First-principles data

At the PW6B95-D3(BJ)//ωB97X-D3(BJ) level, the gas-phase ligand exchange YCp3 + AlCl3 → YCp2Cl + AlCpCl2 (remark: not checked against measurements) shows a molar reaction enthalpy Δ$_r$H at T = 298 K of 3.4 kJ/mol.
At the r2SCAN+rVV10 level, Au(111) + 10.3 O/nm² (adsorbed on the bare surface) (simulation cell with a 0.87 nm² cross-section parallel to the surface) (remark: a rebuilt layer, which a real surface needn't reach) shows an avg. Bader partial charge prior to modification, surface Au binding 1 added O of -0.01 e, a ⟨q$_{Bader}$⟩ after modification, surface Au coordinated by 1 added O of 0.21 e, a starting mean length of the surviving Au–Au back bonds at surface Au to which 1 added O will be bonded of 2.903 Å and an average length of the unbroken Au–Au back bonds after surface modification, for surface Au atoms with 1 added O attached of 2.953 Å.
At the r2SCAN+rVV10 level, Si-doped monoclinic Hf$_{0.25}$Zr$_{0.75}$O$_2$ (P21/c) with 6.25% of cation sites substituted (relaxed lattice parameters and positions (zero stress), one Zr$_{23}$Hf$_7$Si$_2$O$_{64}$ SQS, no configurational averaging) shows a mean Bader charge on Si atoms of 3.29 e, a mean Bader charge on Zr atoms of 2.68 e, a mean Bader charge on Hf atoms of 2.73 e and a mean Bader charge on O atoms of -1.37 e.
At the DFT-r2SCAN level, I migration by the interstitial mechanism in Ni2Al3 (space group P-3m1) (at rest I takes a site of Al and pushes that atom out) (remark: not checked against measurements; the lowest interstitial has a host atom off its site, which may take a high barrier to reach; in the undisturbed crystal it would dissolve less, bind to vacancies much more strongly and perhaps move faster; reaching this path from the most stable site may cost more) shows a diffusion barrier along [001] without ZPE correction of 1.52 eV and a ZPE-corrected diffusion barrier along [001] of 1.51 eV.
According to ωB97M-V//ωB97X-D3(BJ), the reactant adduct in the vapor-phase protolysis step BBr$_3$ + (CH$_3$)$_3$CNH$_2$ → BBr$_2$NHC(CH$_3$)$_3$ + HBr (multiplicity = 1) (remark: not checked against measurements) has an enthalpy minus the summed enthalpies of the isolated reactants, all at 298 K of -122.9 kJ/mol.
According to harmonic transition-state theory on optB88-vdW//rev-vdW-DF2, the reaction SiH$_3$Cl* → SiH$_3$* + Cl* on Ru/Si-terminated CsCl-type RuSi(110) precovered with 12.3 F per nm² (0.97 nm² of surface per periodic cell) (remark: the same calculation in rev-vdW-DF2 missed its lab check on clean surfaces' barriers; the surface itself rearranges; the layer rearranges into a lower form than its reference; an adsorbed state may be short-lived; it may split as it lands; the layer has a lower arrangement that the search missed; the barrier may be far too high, as the path may not begin at the reactant's lowest pose; counts from the reactant's rearranged layer; the top may be too high, as its layer is in a higher form than the reactant's; may include a further rebuilding of the surface; only an estimate, as no saddle converged) has a log10(k$_f$/s⁻¹) at 200 °C of -7.0, a log10(k$_f$/s⁻¹) at 300 °C of -3.8 and a log10(k$_f$/s⁻¹) at 400 °C of -1.6.
At the DFT-r2SCAN level, an O atom (bonded to 3 In; 2.64 Å from the defect) at interstitial H (charge -1; as H on metal; nearest metals Zn at 1.6 Å, In at 1.9 Å, In at 2.8 Å, Ga at 3.1 Å and In at 3.4 Å) in amorphous In-Ga-Zn oxide (In:Ga:Zn = 3:2:1) (remark: such values missed their lab check; a learned potential made the glass; usually not the lowest form at this charge; includes a lasting rearrangement of the glass) shows a ¹⁷O NMR quadrupolar coupling parameter C_Q of 5.40 MHz and an EFG asymmetry parameter η of 0.41.
According to transition-state theory on rev-vdW-DF2//r2SCAN+rVV10, the etch step *AlF + HF(g) → *AlF-F + H (on 1 O) (HF splitting its H-F bond; once the site has reacted with 1 HF) on pristine amorphous Al$_2$O$_3$ (at a site with one Al that starts bonded to F at 1.66, O at 1.71, O at 1.79 and O at 1.83 Å, 1.11 nm² cell) (remark: not checked against measurements; one patch of a glass that a learned potential made) has a log10 k (k in s⁻¹, reaction from the adsorbed state, 25 °C) of 7.6, a log10 k (k in s⁻¹, reaction from the adsorbed state, 250 °C) of 9.8 and a log10 k (k in s⁻¹, reaction from the adsorbed state, 600 °C) of 11.0.
At the LAK on r2SCAN geometries level, an O atom (bonded to 4 In; 3.54 Å from the defect) at interstitial H (charge -1; as a hydroxyl; nearest metals In at 2.5 Å, In at 2.6 Å, In at 2.6 Å, Ga at 2.7 Å and Zn at 3.0 Å) in amorphous In-Ga-Zn-O (In:Ga:Zn = 5:1:3) (remark: such values missed their lab check; a learned potential made the glass; it may ionize in a larger cell; metals trap two of the electrons, and in HSE06 such forms are almost never as stable as charge +1) shows a ¹⁷O NMR quadrupolar coupling parameter C_Q of 2.98 MHz.
According to r2SCAN on HSE06 geometries, a pair made of an O vacancy and La at the Zr position in zircon-type ZrSiO$_4$ (charge -2, spin 1/2, about Cs symmetry, nucleus: Zr with 7 O at 2.13 to 2.32 Å, with the most spin) (remark: not checked against measurements) has an e²qQ/h (⁹¹Zr) of 21.6 MHz.
At the DD-r2SCAN + one-dimensional multiphonon theory with HSE06 coupling level, Al on Si's site next to C on Si's site in α-quartz SiO2 (space group P3221) (net spin 1 μB at charge 0 and 0 μB at charge -1) (remark: the carrier changes its orbital on the way; one vibration describes it poorly; from an extrapolated curve; other routes probably dominate; such values missed their lab check badly, and real capture can be far faster) shows a σ$_p$ (direct multiphonon, 300 K, q = -1) of 3.7e-16 cm².
At the r2SCAN+rVV10//rev-vdW-DF2 level, the reaction Si2H6* → 2 SiH3* on Si-terminated TaSi2(10-12) precovered with 7.9 CH3O per nm² (1.53 nm² cell) (remark: the same calculation in rev-vdW-DF2 missed its lab check on clean surfaces' barriers; the surface itself rearranges; the layer rearranges into a lower form than its reference; an adsorbed state may be short-lived; it may split as it lands; the layer has a lower arrangement that the search missed; counts from the reactant's rearranged layer; the top may be too high, as its layer is in a higher form than the reactant's; the search may have missed a lower arrangement of the layer; may include a further rebuilding of the surface) shows an activation barrier relative to the adsorbed reactant of 1.61 eV.
At the DFT-HSE06 level, a pair made of Mg at the Si position and B at the Si position in beta-Si$_3$N$_4$ (space group P6$_3$/m) (charge 0, spin 1/2, about C1 symmetry, nucleus: Si with 4 N at 1.70 to 1.92 Å, 2.72 Å from the atom with the most spin) (remark: the isotropic part lacks core polarization) shows a ²⁹Si isotropic hyperfine coupling constant of -42.6 MHz and an anisotropic ²⁹Si hyperfine constant b (A∥ = a + 2b) of -4.32 MHz.
At the LAK ΔSCF on r2SCAN geometries level, the nearest metal to an H on metal at an O vacancy holding one H (charge -1; with two electrons trapped on metals) in InGaZnO$_4$ (amorphous, low density, 5.24 g/cm³) (remark: not checked against measurements; a learned potential made the glass; without the cell's charged background, about 0.2 eV higher per unit of positive charge; some sites may ionize in a larger cell; most sites are probably less stable than at charge +1) shows a mean Zn 2p core-level binding-energy shift over 12 Zn sites (relative to the Zn mean in the defect-free film) of -0.08 eV, a minimum Zn 2p core-level shift (CLS) across 12 Zn sites, referenced to the mean Zn binding energy in the defect-free film of -0.59 eV, a shift in Zn 2p core-electron binding energy (ΔCEBE) from the Zn average of the film without defects, maximum of 12 zinc sites of 0.54 eV, a Zn 2p XPS binding energy shift from the zinc average of the defect-free film, mean of the 3 sites coordinated to 2 O and 1 H of 0.09 eV and a Zn 2p XPS binding energy shift from the zinc average of the defect-free film, mean of the 9 sites coordinated to 3 O and 1 H of -0.14 eV.
At the rev-vdW-DF2 level, an ordered monolayer of the amine C12H27N (R-NH2 → RNH2*, R = dodecyl) on clean rutile GeO$_2$(110) (areal density 4.2 nm⁻², 3-molecule supercell) (remark: not checked against measurements; sensitive to the slab's thickness; not every molecule is bonded to the surface) shows a reaction energy per molecule relative to the uncoated surface and gas-phase molecules (negative = favorable) of -2.31 eV and an energy change per unit area on reaction of the gas with the uncoated surface (negative if energy is released) of -9.7 eV/nm².
According to DFT-HSE06, Al on Y's site next to Ge on Y's site in cubic Y2O3 (space group Ia-3) (charge 0, spin 1/2, on the Y site with 6 O at a mean 2.28 Å and the Y site with 6 O at a mean 2.28 Å, about C1 symmetry, nucleus: O with 1 Ge at 1.89 Å and 3 Y at 2.37 to 2.47 Å, 1.89 Å from the atom with the most spin) (remark: this charge is never the stable one) has a ¹⁷O A-tensor eigenvalue of smallest magnitude of -47.1 MHz, an intermediate-magnitude principal value of the ¹⁷O hyperfine tensor of -47.1 MHz, a ¹⁷O A-tensor eigenvalue of largest magnitude of -96.7 MHz and a core-polarization contribution to the ¹⁷O isotropic hyperfine coupling constant of 12.9 MHz.
According to PBE0-D3(BJ)/SMD//B3LYP-D4 with 12 explicit outer waters, the aqueous equilibrium [Ru(SO4)(H2O)5] ⇌ [Ru(SO4)(OH)(H2O)4]⁻ + H⁺ (ligand, in any protonation state: sulfate) (remark: the same calculation in ωB97M-V/SMD missed its lab check; the method's mean absolute error on like measurements is 2.2 log units) has an acidity constant pK_a at 25 °C of 7.6.
At the BEEF-vdW on rescaled rev-vdW-DF2 geometries level, subsurface interstitial F under the Si-terminated NiSi2(111) surface (the most weakly bound atom of an adsorbed layer of 5.9 F atoms/nm² (3 per cell), with the others left on the surface, most stable site 2.58 to 5.16 Å deep) (remark: the same calculation in rev-vdW-DF2 missed its lab check on pure metals) shows an energy relative to adsorbed F of 3.45 eV.
At the harmonic transition-state theory on optB88-vdW//rev-vdW-DF2 level, the bond-breaking step that turns adsorbed Hf(NH$_3$)Br into adsorbed Hf(NH$_2$)Br plus hydrogen adatom on Hf/N-terminated HfN(100) (remark: the same calculation in rev-vdW-DF2 missed its lab check on barriers; the barrier may be too low, as DFT didn't follow the whole path) shows a log10(k$_f$/s⁻¹) at 200 °C of 10.3, a log10(k$_f$/s⁻¹) at 300 °C of 10.6, a log10(k$_f$/s⁻¹) at 400 °C of 10.8 and a log10 of the backward rate constant in site⁻¹ s⁻¹ at 300 °C and unit coverages of -6.3.
At the optB86b-vdW on r2SCAN geometries level, K diffusing by the vacancy mechanism in hexagonal Os (space group P6$_3$/mmc) (substituting for Os, as a complex with a vacant Os site) (remark: the same calculation in r2SCAN missed its lab check on differences between solutes) shows a diffusion activation energy at the equilibrium vacancy concentration of 4.97 eV and an activation energy of diffusion at a fixed vacancy concentration of 1.66 eV.
According to PBEsol at r2SCAN's lattice, a pair made of an O vacancy and a Si antisite on the Hf site in hafnon (HfSiO$_4$) (C1 geometry, q = -1) has an interatomic distance d_Si–O from the defect Si, averaged over 3 adjacent O atoms of 1.802 Å.
At the r2SCAN on r2SCAN+rVV10 geometries level, a C atom (in C14H20HfO; bonded to H, 2 C and Hf; one of 3 alike) of reacted Hf(MeCp)2Me(OMe) (rearranged) on bare Mo(110) slab (adsorption density 0.65 nm⁻²) (remark: other products may be lower) shows a ground-state QTAIM charge of C of -0.20 e, a q$_{Bader}$(C) with the core hole (hole charge included) of -1.31 e, a gain in QTAIM electron population of the adsorbate due to the core hole (exaggerates the charge transfer) of 0.71 and a peak-to-peak variation of the initial-state carbon 1s shift among like atoms of 0.08 eV.
According to LAK ΔSCF on r2SCAN geometries, the metal atom (of those within 4 Å) whose 1s level changes most at an O vacancy (charge +2) in amorphous In-Ga-Zn oxide (In:Ga:Zn = 1:1:2) (remark: not checked against measurements; a learned potential made the glass; some sites aren't minima in HSE06; most sites include a lasting rearrangement of the glass) has a 1σ width of the Ga 2p core-level shift (CLS) distribution for the 6 sites where that species is Ga of 0.27 eV.
At the optB88-vdW//rev-vdW-DF2 level, the reaction Ru(acac)2(CO)2* → Ru(acac)(CO)2* + acac* on Al-terminated RuAl(100) precovered with 4.3 C2H5 per nm² (1.61 nm² cell, acac: acetylacetonate) (remark: the same calculation in rev-vdW-DF2 missed its lab check on clean surfaces' barriers; only an estimate, as no saddle converged) shows an activation barrier relative to the adsorbed reactant of 0.57 eV.
According to r2SCAN+rVV10, the polar Pca2₁ phase of HfO$_2$ with 6.25 cat.% Nd and compensating vacancies on 1.56% of O sites ((001) film with ε$_{xx}$ = ε$_{yy}$ = 0% in the film plane, one Hf$_{30}$Nd$_2$O$_{63}$ SQS supercell, homogeneous reversal via space group Pbcm, O atoms traversing the cation planes) (remark: 4f levels left out) has a cell volume per cation at the saddle point of 33.04 Å^3 and a theoretical band gap (at the transition state) of 3.9 eV.
At the DFT-HSE06 level, N on O's site next to Sc on Hf's site in monoclinic HfO2 (space group P21/c) (charge -1, spin 1/2, on the O site with 4 Hf at a mean 2.20 Å, about C1 symmetry) (remark: this charge is never the stable one) shows a summed spin population Σρ(Hf) of -0.01 electrons, a summed spin population Σρ(N) of 0.80 electrons, a summed spin population Σρ(O) of 0.18 electrons and a summed spin population Σρ(Sc) of 0.03 electrons.
At the r2SCAN+rVV10 level, the reaction AlCl2* → AlCl* + Cl* (decomposition of an adsorbed fragment; the group's Cl moves to a surface Si atom that is two bonds from its site, and its Al atom bonds to a surface Si atom that is bonded to its site) at the two atoms of one dimer (Si-AlCl2 and Si-Cl) on otherwise clean Si$_{0.5}$Ge$_{0.5}$(001)-(2×1) coherently strained to Si (−2.0% strain) (cell cross-section 2.36 nm² parallel to the surface) (remark: one random arrangement of the alloy; the surface rearranged as it relaxed) shows a zero-point correction to the activation barrier of 0.00 eV and a zero-point vibrational energy (ZPVE) correction to the reaction energy of 0.01 eV.
According to HSE06 on r2SCAN geometries, an O atom (bonded to 1 In and 2 Ga; 2.83 Å from the defect) at an O vacancy (charge +2; the missing O was bonded to 3 In and 1 Zn; nearest metals Zn at 2.1 Å, In at 2.3 Å, In at 2.4 Å, In at 2.6 Å and Ga at 3.8 Å) in amorphous In-Ga-Zn oxide (In:Ga:Zn = 3:1:1) (remark: such values missed their lab check; a learned potential made the glass) has a ¹⁷O NMR quadrupolar coupling parameter C_Q of 3.64 MHz.
According to binary-encounter-Bethe (BEB) theory on G0W0 levels//ωB97X-D3(BJ), gaseous IrBr (name: iridium monobromide) (remark: not checked against measurements) has a total EI cross section (70 eV) of 12.0 Å², a total EI cross section (100 eV) of 11.3 Å², a total EI cross section (200 eV) of 8.74 Å², a total EI cross section (500 eV) of 5.04 Å² and a total EI cross section (1000 eV) of 3.03 Å².
According to r2SCAN+rVV10//rev-vdW-DF2, the reaction Al(C2H5)3* → Al(C2H5)2* + C2H5* on Al-terminated θ-CuAl2(001) precovered with 6.2 I per nm² (1.46 nm² cell) (remark: the same calculation in rev-vdW-DF2 missed its lab check on clean surfaces' barriers) has an activation barrier relative to the adsorbed reactant of 1.09 eV and a transition-state energy relative to the gas-phase reactant of 0.39 eV.
According to harmonic transition-state theory on r2SCAN+rVV10//rev-vdW-DF2, the C54-TiSi$_2$(111) surface step Si$_2$H$_6$(a) → SiH$_3$SiH$_2$(a) + H(a) (Si-terminated, 10.3 CH$_3$/nm² preadsorbed) (1.36 nm² of surface per periodic cell) (remark: the same calculation in rev-vdW-DF2 missed its lab check on clean surfaces' barriers; the layer has a lower arrangement that the search missed; the surface itself rearranges; counts from the reactant's rearranged layer; may include a further rebuilding of the surface; the barrier may be too low, as DFT didn't follow the whole path) has a decadic logarithm of the reactive sticking coefficient at 300 °C in the absence of blocking by the layer of -22.3.
At the r2SCAN+rVV10 level, a one-layer CuAlP$_2$S$_6$ sheet adopting the CuInP$_2$S$_6$ structure (most stable candidate from a 2x1 search, polar-phase cell, SG P1) (remark: not checked against measurements; only roughly relaxed, and may have returned to the polar or another known form) shows a ΔE relative to the polar state of 62 meV per 10-atom cell, an absolute potential difference between the vacua on its two sides of 0.32 V and a geometric thickness (between the outermost planes of atomic centers) of 3.36 Å.